Within r2SCAN+rVV10, La/Nb co-substituted ZrO2 (monoclinic, P21/c) with cation fractions of 6.25% and 6.25%, respectively (coherent with the (001) plane of the polar phase at -2% biaxial strain, in its own most stable orientation, one SQS supercell (Zr28La2Nb2O64)) is found to have a mean bond length of La of 2.340 Å.